RPBE gives CrTiNbN3 [P-3m1] (+2.4% [0001] uniaxial strain) a net moment of 0.38 μB/atom.
r2SCAN predicts that strontium manganese trioxide [P63/mmc] (using the BaMnO3 cell parameters) has a net moment of 0.60 μB/atom.
HSE06 gives MnSnSe3 [R3] (-1% [0001] uniaxial strain) a net moment of 0.76 μB/atom.
vdW-DF2 predicts that CaCu5-type LaCo5 ((0001) in-plane biaxial strain of +1%) has a net moment of 1.14 μB/atom. Measurements on unstrained LaCo5 (P6/mmm) find a saturation moment per atom of 1.21 μB.
PBE predicts that FeNi2Pt [Pmmm] has a net moment of 1.09 μB/atom.
LDA gives MoReTe4 [P-6m2] a net moment of 0.01 μB/atom.
PBEsol gives MnFe2 [P-3m1] ((0001) in-plane biaxial strain of -1%) a net moment of 1.64 μB/atom.
PBE predicts that TiCr3O6 [R3] (+4.5% [1-100]/[0001] shear strain) has a net moment of 0.20 μB/atom.
r2SCAN predicts that Ca3MnO4F [Cc] has a net moment of 0.44 μB/atom.
PBEsol gives MoVTe4 [P-6m2] ((0001) in-plane biaxial strain of -0.75%) a net moment of 0.14 μB/atom.
PBE+D3(BJ) gives Mo3ReS8 [P-6m2] ((0001) in-plane biaxial strain of +3%) a net moment of 0.04 μB/atom.
LDA (VWN) gives Fe2PtPd [Cmmm] (at p = 6 GPa) a net moment of 1.56 μB/atom.
PBEsol gives VFeGe [P-62m] a net moment of 0.52 μB/atom.
PBE predicts that CrFeSb2 [P-3m1] has a net moment of 0.64 μB/atom.
rev-vdW-DF2 gives FeNbSe4 [P2/m] a net moment of 0.13 μB/atom.
PBEsol gives Pb2TiNbO6 [P4/mmm] a net moment of 0.00 μB/atom.